DFT results

formula, case, functional, remark, base-10 logarithm of the gas permeability of that cell in mol/(m·s·Pa) at 25 °C in the dilute limit, base-10 logarithm of the gas permeability of that cell in mol/(m·s·Pa) at 200 °C in the dilute limit, base-10 logarithm of the gas permeability of that cell in mol/(m·s·Pa) at 400 °C in the dilute limit, base-10 logarithm of the gas permeability of that cell in mol/(m·s·Pa) at 900 °C in the dilute limit
La2Si2O7 glass, "one triplet O2 molecule, at one cell's bottleneck, in a ring of 4 La and 4 O atoms, centred 1.38 Å from the nearest atom of the undisturbed glass, closest contact O to O 2.40 Å", transition-state theory on r2SCAN+rVV10, not checked against measurements; a learned potential made the glass; bonds of the glass change; the search can miss sites where the gas takes an electron or reacts; uncertain by an order of magnitude or more; a real film may be far more permeable, -44.1, -33.5, -28.0, -22.4